Calculated properties

With r2SCAN+rVV10, we obtain for the ligand transfer F* + Zn(C2H5)2 → C2H5* + ZnF(C2H5), which hands C2H5 to a top Hf atom (originally bonded to 5 F and 1 O) on non-crystalline HfO2 with 6.7 F atoms per square nanometre (1.19 nm² cell) (remark: one patch of a glass that a learned potential made; the surface is metastable, as it has a lower form) a C-Hf separation at the saddle point (bond formed in the reaction) of 2.29 angstrom, a Zn-F separation at the saddle point (bond formed in the reaction) of 1.85 angstrom, a r(Zn-C) at the TS, bond broken of 2.67 angstrom, a r(F-Hf) at the TS, bond broken of 2.18 angstrom and a lower bound on the magnitude of the transition-state imaginary frequency of 52 cm-1.